Calculated properties

Formula; Symmetry; System; Theory; Remark; Result
OH-terminated m-ZrO2(-111) (4.5 bridging OH nm⁻²); -; "N atom (in C4H12N2Zr; bonded to 2 C and Zr; accepting an H bond from O) of the adsorbed product of the step O-H* + O-Zr(NMe2)3* → (O)2Zr(NMe2)2* + HNMe2 (earlier: Zr(NMe2)4 binds at O-H and loses NMe2 as HNMe2), adsorbed at a surface density of 0.75 × 10¹⁴ per cm²"; r2SCAN on r2SCAN+rVV10 geometries; the product may have lower forms; "Q_Bader of N (ground state) -1.31 e; Bader charge of N with the core hole (hole charge included) -1.21 e; adsorbate's uptake of Bader electrons in response to core ionisation (overstates the charge transfer) 0.24"
gaseous SiH3(hfac); -; name: (hexafluoroacetylacetonato)silane; G0W0@ωB97X-D3(BJ)//ωB97X-D3(BJ); -; "electron binding energy of occupied level 7, numbered downward from the highest with degenerate levels taken together 15.1 eV; electron binding energy of occupied level 8, numbered downward from the highest with degenerate levels taken together 15.3 eV; electron binding energy of occupied level 9, numbered downward from the highest with degenerate levels taken together 15.7 eV; electron binding energy of occupied level 10, numbered downward from the highest with degenerate levels taken together 15.8 eV; electron binding energy of occupied level 11, numbered downward from the highest with degenerate levels taken together 16.3 eV; electron binding energy of occupied level 12, numbered downward from the highest with degenerate levels taken together 16.4 eV"
NbCl5(PH3) → NbCl4(PH3) + Cl (gas phase); -; -; CCSD(T)//ωB97X-D3(BJ); not checked against measurements; D_0 2.92 eV
reaction (CH3)2NNH2* → N(CH3)2* + NH2* on Rh(111) precovered with 2.5 Me-amd per nm²; -; 1.57 nm² cell, Me-amd: N,N'-dimethylacetamidinate; optB88-vdW//rev-vdW-DF2; "the same calculation in rev-vdW-DF2 missed its lab check on clean surfaces' barriers; any barrier to entering the layer is left out"; transition-state energy referenced to the vapor-phase reactant -0.78 eV
parallel bilayer of MgBr2 on HfSe2 with its upper layer shifted 5/6 of the cell's long diagonal from AbC CaB stacking; -; upper-case anion and lower-case cation sites, lettered from below, strained to a common lattice, AbC AbC located at 1/3; r2SCAN+rVV10; not checked against measurements; "ΔE relative to AbC AbC stacking 40.21 meV per unit cell; vertical separation between the closest atomic planes of neighboring layers 3.608 Å; change in electrostatic potential from the bottom vacuum to the top vacuum 85.4 mV"
hydroxylated Al2O3(0001) of the α phase, with 15.3 bridging OH groups per nm²; -; "reaction O-H* + O-Ga(OH)2* → (O)2Ga(OH)* + H2O (condensation; following O-H* + GaMe3 → O-GaMe2* + CH4 and then O-GaMe2* + H2O → O-GaMe(OH)* + CH4 and then O-GaMe(OH)* + H2O → O-Ga(OH)2* + CH4; the grafted Ga is bonded to one O and one OH of the surface), simulation box cross-sectional area: 1.37 nm2"; transition-state theory on HSE06-D3(BJ)//r2SCAN+rVV10; "not checked against measurements; the products lie above the transition state"; "decadic logarithm of the unimolecular rate constant in s⁻¹ for barrier crossing at 100 °C 2.2; decadic logarithm of the unimolecular rate constant in s⁻¹ for barrier crossing at 200 °C 4.4; decadic logarithm of the unimolecular rate constant in s⁻¹ for barrier crossing at 300 °C 5.8; decadic logarithm of the unimolecular rate constant in s⁻¹ for barrier crossing at 400 °C 6.8"
nickel at the coincidence interface of iridium (111) with silicon-terminated 3C-SiC(111); -; A = 0.77 nm² per solute, coincidence lattice of 4:3 surface meshes, azimuthal rotation 30°, SiC strained by 1.9% and 1.9%; DFT (r2SCAN); "this method missed its lab check; an idealized interface, with no sites tried inside the SiC; the conductor would break within itself first"; "ΔW_sep per solute atom (Rice-Wang), solute on the Ir fracture surface, negative for embrittlement 0.06 eV; Δ(2γ_int), solute on the Ir fracture surface 0.01 J/m²"
gaseous TaCl3(OMe); -; name: trichloro(methoxo)tantalum; binary-encounter-Bethe (BEB) theory on G0W0 levels//ωB97X-D3(BJ); not checked against measurements; "total electron-impact ionization cross section at 8 eV 0.0943 Å²; total electron-impact ionization cross section at 10 eV 0.340 Å²; total electron-impact ionization cross section at 12 eV 0.672 Å²; total electron-impact ionization cross section at 15 eV 3.12 Å²; total electron-impact ionization cross section at 20 eV 7.74 Å²; total electron-impact ionization cross section at 30 eV 13.9 Å²"
In-Ga-O in the amorphous phase (In:Ga at. ratio 3:1); -; O atom (bonded to 4 In at 2.12 to 2.29 Å), no defects, quench #8; LAK on r2SCAN geometries; "such values missed their lab check; a learned potential made the glass"; C_Q(¹⁷O) 2.37 MHz
amorphous Ga-Zn oxide (Ga:Zn = 5:1); -; "O atom (neighbours Ga at 1.83 Å (which has 4 O), Ga at 1.86 Å (4 O), Ga at 1.99 Å (5 O); 2.38 Å from the defect) at an O vacancy holding one H (charge +1; as H on metal; the missing O was bonded to 3 Ga; nearest metals Ga at 1.7 Å, Ga at 2.3 Å, Ga at 2.5 Å, Ga at 2.9 Å and Ga at 3.3 Å)"; LAK on r2SCAN geometries; "such values missed their lab check; a learned potential made the glass"; "C_Q(¹⁷O) 5.32 MHz; η (EFG) 0.59"
reaction intermediate of NiCl2 + AlH(CH3)2 → NiHCl + Al(CH3)2Cl (ligand exchange, gas phase); -; multiplicity = 3, bonds present: both old and new; ωB97X-D3(BJ); -; "d(Al–Cl) for the bond formed by the reaction 2.31 Å; MBO(Al–Cl) for the bond formed during the reaction 0.56"
aluminum nitride; -; Ca dopant on an Al site paired with an Y dopant on an Al site, defect charge +1, total spin 1, approximate point group Cs; hybrid DFT (HSE06); -; "integrated spin density summed over all Al sites -0.01 electrons; integrated spin density summed over all Ca sites 0.10 electrons; integrated spin density summed over all N sites 1.91 electrons; integrated spin density summed over all Y sites 0.00 electrons"
the reaction NiCp(NO)* → Ni(NO)* + (Cp)* on Ni-terminated δ-Ni2Si(100) (axes b < a < c) precovered with 4.8 I per nm²; -; 1.05 nm² cell; optB88-vdW//rev-vdW-DF2; "the same calculation in rev-vdW-DF2 missed its lab check on clean surfaces' barriers; the saddle has no imaginary mode on a rigid slab"; "activation energy (Ea) relative to the adsorbed reactant state 0.83 eV; transition-state energy referenced to the vapor-phase reactant -0.67 eV"
reaction H2* → 2 H* on Al-terminated γ-TiAl(110) precovered with 11.0 Cl per nm²; -; slab area 1.37 × 10⁻¹⁴ cm² per cell; harmonic transition-state theory on rev-vdW-DF2; "this method missed its lab check on clean surfaces' barriers; the surface itself rearranges; the layer rearranges into a lower form than its reference; the layer has a lower arrangement that the search missed; the barrier may be too high, as the path starts above the reactants' lowest state; counts from the reactant's rearranged layer; the top may be too high, as its layer is in a higher form than the reactant's; may include a further rebuilding of the surface; the layer is metastable; the saddle is mainly another motion than the bond's breaking"; "log10 of the forward rate constant in s⁻¹ at 200 °C -6.7; log10 of the forward rate constant in s⁻¹ at 300 °C -3.7; log10 of the forward rate constant in s⁻¹ at 400 °C -1.6"
amorphous mixed oxide of indium, gallium and zinc in the atomic proportions 2:1:3; -; "Zn atom (bonded to 4 O; 3.18 Å from the defect) at interstitial H (charge -1; as a hydroxyl; nearest metals Zn at 2.5 Å, Zn at 2.5 Å, In at 2.7 Å, Ga at 2.7 Å and Zn at 3.2 Å)"; DFT (r2SCAN); "such values missed their lab check; a learned potential made the glass; it may ionize in a larger cell; metals trap two of the electrons, and in HSE06 such forms are almost never as stable as charge +1"; "QCC C_Q for Zn-67 23.2 MHz; η (EFG) 0.30"
ZrSi2; Cmcm; Cd migration by the vacancy mechanism, on Si's site, paired with a vacancy of Si, axes c < a < b; DFT (r2SCAN); -; "Bader charge on Cd at the saddle point -0.17 e; Cd magnetic moment at the saddle point 0 μ_B; relaxation volume ΔV_rel at the transition state 5.3 Å3; nearest cadmium-silicon distance at the transition state 2.66 Å; nearest cadmium-zirconium distance at the transition state 2.90 Å"
bimolecular gas-phase exchange SiHCl(CH3)2 + Al(CH3)3 → SiH(CH3)3 + Al(CH3)2Cl; -; -; r2SCAN-D4//ωB97X-D3(BJ); not checked against measurements; enthalpy of the singlet transition state relative to the separated reactants at 298 K 70.3 kJ/mol
gas-phase addition MoO2(acac)2 + BCl3 → MoO(BCl2O)(acac)2Cl; -; acac: acetylacetonate; PW6B95-D3(BJ)//ωB97X-D3(BJ); not checked against measurements; relative enthalpy ΔH of the singlet TS in step 2 of 2 at 298 K (separated reactants as zero) -21.5 kJ/mol
a shorted capacitor of wurtzite Al0.67Sc0.33N (0001) between Ti-ended TiN(111) electrodes; -; 8 cation planes thick, ordered alloy with zigzag chains of the rarer cation, rock-salt TiN strained to fit the film, single domain, with Si in place of all the outermost cations at its top interface; RPBE on r2SCAN+rVV10 geometries; "not checked against measurements; the electrode is strained by up to 5.6%; an interface reacted"; net energy change on reversing the polarization from down to up -1.14 J/m²
(101) face of alpha-cristobalite SiO2 carrying 4.9 hydroxyls per square nanometre as single silanols; -; "N atom (in C12H33N4Ti; bonded to 2 C and Ti; N-C 1.45 to 1.46 Å, N-Ti 1.90 Å; one of 2 alike) of reacted Ti(NEtMe)4 (turned into C12H33N4Ti (with H from the slab, on O)), adsorbed at a surface density of 0.61 × 10¹⁴ per cm²"; HSE06 ΔSCF on r2SCAN+rVV10 geometries; "not checked against measurements; other products may be lower"; core-level N 1s binding-energy shift (relative to N bonded to 2 C and Ti in gaseous Ti(NEtMe)4) 0.30 eV
WSi2; I4/mmm; dissolved Pd, rich limits set by the pure elements or spontaneous vacancies, ignoring other compounds; DFT (r2SCAN); "not checked against measurements; may not be converged with the cell's size; this route is in doubt"; "Q_int (equilibrium, W-rich, from the most stable site) 6.29 eV; Q_int (equilibrium, Si-rich, from the most stable site) 6.61 eV"
amorphous In-Ga oxide (In:Ga = 2:1); -; "In atom (neighbours O at 2.12, 2.17, 2.20, 2.23 and 2.48 Å; H at 1.83 Å; nearest metal In at 3.23 Å; 1.83 Å from the defect) at interstitial H (charge -1; as H on metal; nearest metals In at 1.8 Å, In at 2.0 Å, In at 3.0 Å, In at 3.4 Å and Ga at 3.5 Å)"; LAK ΔSCF on r2SCAN geometries; "not checked against measurements; a learned potential made the glass; usually not the lowest form at this charge; includes a lasting rearrangement of the glass; without the cell's charged background, about 0.2 eV higher per unit of positive charge"; In 3d XPS binding energy shift vs. the mean over In atoms in the defect-free film 0.14 eV
monoclinic hafnia; P2_1/c, #14; F dopant on an O site paired with a Ti dopant on a Hf site, charge -1, spin 1, on the O site with 3 Hf at a mean 2.08 Å, about C1 symmetry, nucleus: Hf with 7 O at 2.07 to 2.27 Å, 3.31 Å from the atom with the most spin; hybrid DFT (HSE06); "hardly checked against measurements for such a metal; the isotropic part lacks core polarization"; "¹⁷⁷Hf A-tensor eigenvalue of smallest magnitude 2.80 MHz; ¹⁷⁷Hf A-tensor eigenvalue of intermediate magnitude 2.93 MHz; hafnium-177 hyperfine interaction tensor eigenvalue farthest from zero 3.00 MHz"
Ge diffusion in fcc Ir (bulk); -; -; RPBE; the same calculation in r2SCAN missed its lab check; activation enthalpy of diffusion, including any defect formation enthalpy 3.30 eV